Simulation summary

## hexagonal Na3Sb(10-10)/trigonal Ge2As2Te5(0001) interface
r2SCAN+rVV10 results
work of separation W_sep: 0.33 J/m^2
shortest film–substrate distance: 3.02 Å
interface dipole barrier: -1.41 eV

## cubic SiC2N4(110)/orthorhombic Ca3GeO(001) interface
r2SCAN+rVV10 results
work of separation W_sep: 1.05 J/m^2
shortest film–substrate distance: 2.48 Å
interface dipole barrier: 2.12 eV

## Tl(0001) on Na2O(110) (antifluorite structure)
r2SCAN+rVV10 results
remark: this method failed a lab check: a work of adhesion's change between two substrates
work of separation W_sep: 0.72 J/m^2
Wad (capped at 2γ_metal): 0.72 J/m^2
θc: 57 deg

## body-centered cubic Mo(110)/tetragonal LaCuOS(001) interface
r2SCAN+rVV10 results
remark: this method failed a lab check: work of separation
work of separation W_sep: 2.54 J/m^2

## Pm-3m Ca3SnO(100) on F-43m SiC(100)
r2SCAN+rVV10 results
work of separation W_sep: 2.41 J/m^2
shortest film–substrate distance: 1.60 Å
interface dipole barrier: -2.87 eV

## 4H SiC(11-20)/hexagonal CdSe(11-20) interface
r2SCAN+rVV10 results
work of separation W_sep: 0.98 J/m^2
shortest film–substrate distance: 2.03 Å
interface dipole barrier: -0.05 eV

## tetragonal CuAlS2(103)/tetragonal K2PdCl4(001) interface
r2SCAN+rVV10 results
work of separation W_sep: 0.25 J/m^2
shortest film–substrate distance: 2.21 Å
interface dipole barrier: 1.49 eV

## Ibam SiS2(010) on P4mm BaTiO3(100)
r2SCAN+rVV10 results
work of separation W_sep: 0.44 J/m^2
shortest film–substrate distance: 2.79 Å
interface dipole barrier: -1.04 eV

## cubic CsPbF3(100)/matlockite-type CaHBr(001) interface
r2SCAN+rVV10 results
work of separation W_sep: 0.17 J/m^2
shortest film–substrate distance: 3.42 Å
interface dipole barrier: -0.12 eV

## Fm-3m SrO(100) on P63mc BeO(10-10)
r2SCAN+rVV10 results
work of separation W_sep: 0.77 J/m^2
shortest film–substrate distance: 1.63 Å
interface dipole barrier: -2.06 eV

## R-3m Bi4Se3(0001) on Pca21 HfO2(100)
r2SCAN+rVV10 results
remark: this method failed a lab check: work of separation
work of separation W_sep: 0.40 J/m^2

## CuZn(110)/LaPO4(001) stack
r2SCAN+rVV10 results
remark: this method failed a lab check: a work of adhesion's change between two substrates
work of separation W_sep: 0.62 J/m^2
Wad (capped at 2γ_metal): 0.62 J/m^2
θc: 128 deg

## I-4 ZnIn2Se4(100) on I-42d MgGeAs2(100)
r2SCAN+rVV10 results
work of separation W_sep: 1.39 J/m^2
shortest film–substrate distance: 2.43 Å
interface dipole barrier: 0.96 eV

## R-3m Ge4As2Te7(0001) on Fm-3m SrF2(111)
r2SCAN+rVV10 results
work of separation W_sep: 0.27 J/m^2
shortest film–substrate distance: 3.69 Å
interface dipole barrier: -0.14 eV

## tetragonal Nb3Si2(100)/orthorhombic PdS2(001) interface
r2SCAN+rVV10 results
remark: this method failed a lab check: work of separation
work of separation W_sep: 2.64 J/m^2

## orthorhombic AuSn4(001)/trigonal Sb2Te(0001) interface
r2SCAN+rVV10 results
work of separation W_sep: 0.51 J/m^2
shortest film–substrate distance: 2.97 Å
ΔΦ (film relative to the substrate): -0.03 eV

## tetragonal MoO2(101)/ferroelectric orthorhombic HfO2(210) interface
r2SCAN+rVV10 results
remark: this method failed a lab check: work of separation
work of separation W_sep: 2.07 J/m^2

## body-centered cubic W(111)/rhombohedral ZnTiO3(0001) interface
r2SCAN+rVV10 results
remark: this method failed a lab check: work of separation
work of separation W_sep: 2.44 J/m^2

## tetragonal BaAu2O4(100)/hexagonal NaO(0001) interface
r2SCAN+rVV10 results
work of separation W_sep: 1.94 J/m^2
shortest film–substrate distance: 2.01 Å
interface dipole barrier: 2.07 eV

## trigonal CaSb2O6(11-20)/rhombohedral CaSnF6(01-12) interface
r2SCAN+rVV10 results
work of separation W_sep: 0.94 J/m^2
shortest film–substrate distance: 2.06 Å
interface dipole barrier: 0.20 eV

## CaF2-type NiSi2(110)/tetragonal TiAl3(112) interface
r2SCAN+rVV10 results
work of separation W_sep: 2.72 J/m^2
shortest film–substrate distance: 2.46 Å
ΔΦ (film relative to the substrate): 0.48 eV

## tetragonal BaSrTi2O6(100) [perovskite (110)]/orthorhombic GeSe(001) interface
r2SCAN+rVV10 results
work of separation W_sep: 0.47 J/m^2
shortest film–substrate distance: 1.83 Å
interface dipole barrier: -0.52 eV

## tetragonal TlSe(100)/rhombohedral InSe(0001) interface
r2SCAN+rVV10 results
work of separation W_sep: 0.23 J/m^2
shortest film–substrate distance: 3.46 Å
interface dipole barrier: 0.12 eV

## F-43m CdSe(110) on Fm-3m K2S(110)
r2SCAN+rVV10 results
work of separation W_sep: 0.63 J/m^2
shortest film–substrate distance: 2.52 Å
interface dipole barrier: 2.09 eV

## NbOI2 homobilayer
r2SCAN+rVV10 results
ideal work of separation: 0.249 J/m^2
shear stiffness per unit area: 17.4 GPa/nm
gap between the layers' outermost nuclei: 2.842 Å

## Rh(001)/IrO2(101) stack
r2SCAN+rVV10 results
work of separation W_sep: 3.39 J/m^2
Wad (capped at 2γ_metal): 3.39 J/m^2
θc: 84 deg
interface spacing: 1.53 Å

## Pm-3m FeCo(110) on Pnma SrRuO3(100)
r2SCAN+rVV10 results
work of separation W_sep: 2.59 J/m^2
shortest film–substrate distance: 1.91 Å
ΔΦ (film relative to the substrate): 0.14 eV

## tetragonal CuBSe2(101)/orthorhombic TlF(100) interface
r2SCAN+rVV10 results
work of separation W_sep: 0.38 J/m^2
shortest film–substrate distance: 2.64 Å
interface dipole barrier: 0.49 eV

## tetragonal HgCdTe2(100) [zincblende (110)]/tetragonal K2HgO2(001) interface
r2SCAN+rVV10 results
work of separation W_sep: 0.18 J/m^2
shortest film–substrate distance: 3.33 Å
interface dipole barrier: 0.95 eV

## I41/amd ZrSiO4(100) on P63/mmc WSe2(0001)
r2SCAN+rVV10 results
work of separation W_sep: 0.37 J/m^2
shortest film–substrate distance: 3.04 Å
interface dipole barrier: 0.13 eV

## pyrite-type PdSb2(100)/tetragonal K2UO4(001) interface
r2SCAN+rVV10 results
remark: this method failed a lab check: work of separation
work of separation W_sep: 0.29 J/m^2

## monoclinic As2Se3(010)/cubic SnTe(110) interface
r2SCAN+rVV10 results
work of separation W_sep: 0.37 J/m^2
shortest film–substrate distance: 3.37 Å
interface dipole barrier: -0.09 eV